Calculated properties

The (11-20) surface plane of HfCuZn [P-6m2, hexagonal] (d_slab = 10.7 Å) was studied in TASK, where its work function Φ equals 4.18 eV.

Within r²SCAN, Ca substituting for Mg in MgCd3Zn2O6 [R3] (1 in 4) is found to have a substitution energy of -0.68 eV.

Mg3ZnSe3Te [Pm, monoclinic] was studied in r²SCAN, where its mean atomic volume equals 27.0 A^3/atom.

A two-dimensional (2D) nanosheet of MgGeF4 [P1, triclinic] (1-layer slab) was studied in HLE16, where its valence band maximum below the vacuum level equals 8.64 eV.

TiMoCo6 [Pmm2, orthorhombic] was studied in PBEsol, where its D(E) averaged from about 0.4 eV below to about 0.4 eV above EF equals 1.291 states/eV per atom, its spin polarization around the Fermi energy equals -6.35 % and its highest spin magnetic moment among all atomic sites equals 0.497 μB.

Within MVS, a (100) film of TlHF2 (about 9 Å thick (on the ordered crystal's own axes)) is found to have an E_vac − E_CBM of 3.00 eV.

The (010) surface plane of Ca2AlGeAs [P2_1/m, monoclinic] (d_slab = 8.5 Å) was studied in EV93, where its valence band maximum below the vacuum level equals 3.29 eV.

Within vdW-DF2, Cu2GeS2Se [Imm2, orthorhombic] is found to have a D(E) averaged from about 0.4 eV below to about 0.4 eV above EF of 0.113 states/eV per atom.

Within r2SCAN+SOC, Sc4AsTe2Se2 [C2/m] is found to have a mean atomic volume of 24.6 A^3/atom.

Within PBEsol, a neutral O vacancy (site 2 of 4) in VP2O7 [P1] (40-atom cell, from the pure elements) (remark: doubtful: it relaxed to a cell whose proportions differ from the given one's by over 8%) is found to have a formation enthalpy of 3.93 eV.

The (110) surface plane of CuPtSb [F-43m, cubic] (d_slab = 10.7 Å) was studied in HSEsol (remark: doubtful: it includes the strain energy of another functional's geometry), where its surface energy γ equals 1.08 J m⁻².

Pd6CuAs [C2/m, monoclinic] was studied in HSE06, where its D(E) averaged from about 0.4 eV below to about 0.4 eV above EF equals 0.409 states/eV per atom.